First-principles data

We ran DD-PBE0 on HSE06 geometries on Cd on Ga's site next to interstitial Li in wurtzite GaN (space group P63mc) (charge +1, spin 1/2, about Cs symmetry, nucleus: Ga with 4 N at 1.94 to 1.95 Å, 1.95 Å from the atom with the most spin) (remark: the isotropic part lacks core polarization) and found that its ⁶⁹Ga isotropic hyperfine coupling is -72.5 MHz and its dipolar hyperfine coupling T(⁶⁹Ga) (A∥ = A_iso + 2T) is 1.61 MHz.